Simulation summary

PBEsol gives a (101)-oriented surface of GaPdSc [Pnma] a work function of 3.76 eV.